Calculated properties

PET-OMat-S (machine-learned potential) gives RuNb₅ (P4/mmm, #123) a cell volume per atom of 17.5 Å^3/atom.
MS1 predicts that SnCa₃F₂ (Cmcm, #63) has a cell volume per atom of 23.5 Å^3/atom.
HISS gives AlGaZnSeS₂Te (P1, #1) a Debye temperature ΘD from the average sound velocity of 295.6 K.
vdW-DF-cx gives HfTa2VC3 (R3m) a D(E) averaged from about 0.2 eV below to about 0.2 eV above EF of 0.630 states/eV per atom.